We ran r²SCAN on the Ga₂AsSb(001)–HfSi interface and found that its interfacial energy γ is 0.658 J m-2.
When the ZrMo₂(110)/NbSb₂(201̄) interface is calculated with r²SCAN+rVV10, the work of separation (WoS) is 3.20 J m-2, the shortest nearest-neighbour distance across the interface is 2.72 Å and the contact potential difference (CPD) is -0.812 eV.
When ScFeGe (P6̄2m) is calculated with r²SCAN, the formation enthalpy is -0.57 eV atom⁻¹.
When Ia-3 AgSbF6(110) on F-43m GaAs(110) is calculated with r²SCAN+rVV10 with HSE06 band edges, the valence band offset (film relative to the substrate) is -2.78 eV and the conduction band offset (film relative to the substrate) is -0.747 eV.
We ran r²SCAN+rVV10 with HSE06 band edges on Cu₂O(110) on a cubic C(110) substrate and found that its valence band offset (film relative to the substrate) is 0.572 eV and its conduction band offset (film relative to the substrate) is -2.78 eV.
We ran r²SCAN+rVV10 on the Ir(110)/WC(101̄0) interface and found that its work of separation (WoS) is 5.63 J m-2, its shortest nearest-neighbour distance across the interface is 1.96 Å and its contact potential difference (CPD) is -0.566 eV.
When SiC(110) [F4̄3m] on a BaSe₃(100) substrate is calculated with r²SCAN+rVV10 with HSE06 band edges, the valence band offset (film relative to the substrate) is -1.19 eV and the conduction band offset (film relative to the substrate) is -0.821 eV.
When MoSe₂/HfNCl bilayer is calculated with r²SCAN+rVV10 with HSE06 band edges (remark: this method failed a lab check: barrier for holes), the valence band offset (bottom layer relative to the top layer) is -1.89 eV.
We ran HSE06 with spin–orbit coupling on In0.1875Al0.625Ga0.1875As/In0.4375Ga0.5625As0.8125P0.1875 on GaAs(001) and found that its conduction band offset (second layer relative to the first layer) is -0.518 eV, its valence band offset (first layer relative to the second layer) is -0.328 eV, its calculated Eg(first layer) is 1.83 eV and its calculated Eg(second layer) is 0.985 eV.
We ran r²SCAN+rVV10 on the Li₂AgSb(110)/SnO₂(110) interface, fit 3 and found that its work of separation (WoS) is 1.87 J m-2, its shortest nearest-neighbour distance across the interface is 1.78 Å and its dipole potential step across the interface is -1.48 eV.
We ran r²SCAN+rVV10 on P-3m1 BaMg2P2(0001) on R-3m NiBr2(0001) and found that its work of separation (WoS) is 0.358 J m-2, its shortest nearest-neighbour distance across the interface is 2.99 Å and its dipole potential step across the interface is -1.03 eV.
We ran r²SCAN+rVV10 on the AgTaF₆(102)/trigonal SiO₂(101̄1) interface, fit 2 and found that its shortest nearest-neighbour distance across the interface is 1.58 Å.
When the Zr₃Al₃C₅(0001)/WC(101̄0) interface is calculated with r²SCAN+rVV10, the work of separation (WoS) is 3.80 J m-2, the shortest nearest-neighbour distance across the interface is 1.99 Å and the contact potential difference (CPD) is -2.68 eV.
When Tl3Zr on amorphous Al2O3 is calculated with r²SCAN with HSE06 band edges (remark: a learned potential made the glass; doubtful), the p-type Schottky barrier is 4.62 eV.
When RbY(SeO₃)₂ (Pnma) is calculated with r²SCAN, the shear modulus is 17 GPa and the Young's modulus E is 42 GPa.
We ran r²SCAN+rVV10 on the NiSi(001)/CuAl₂(110) interface and found that its work of separation (WoS) is 2.63 J m-2, its shortest nearest-neighbour distance across the interface is 2.38 Å and its contact potential difference (CPD) is 0.0711 eV.
When W₀.₇₅Mo₀.₂₅Te₂/MoSi₂N₄ bilayer is calculated with r²SCAN+rVV10 with HSE06 band edges (remark: this method failed a lab check: barrier for holes), the valence band offset (bottom layer relative to the top layer) is -1.22 eV.
When Al₂SbAs (I4̄2d) is calculated with HSE06, the calculated direct gap Eg^dir is 1.83 eV and the calculated band gap with SOC is 1.68 eV.
When the Si(001)–Ca₅Si₃ interface is calculated with r²SCAN with HSE06 band edges, the n-type Schottky barrier is 0.614 eV and the p-type Schottky barrier is 0.505 eV.
We ran r²SCAN+rVV10 on the TaB₂(101̄1)/Al₅C₃N(0001) interface and found that its shortest nearest-neighbour distance across the interface is 1.77 Å and its dipole potential step across the interface is 1.37 eV.
When the MoN(101̄0)/BeTe(100) interface is calculated with r²SCAN+rVV10 (remark: this method failed a lab check: work of separation), the work of separation (WoS) is 1.64 J m-2.
We ran r²SCAN+rVV10 with HSE06 band edges on the quartz-structured GeO₂(0001)–CuAu(101) interface and found that its n-type Schottky barrier is 0.550 eV.
We ran r²SCAN+rVV10 with HSE06 band edges on SrV₂O₆(100) on a Ca₂AsI(0001) substrate and found that its valence band offset (film relative to the substrate) is -3.52 eV and its conduction band offset (film relative to the substrate) is -1.42 eV.
When the Pt(100)/Zn₂SnO₄(001) [spinel (100)] interface is calculated with r²SCAN+rVV10, the shortest nearest-neighbour distance across the interface is 2.12 Å.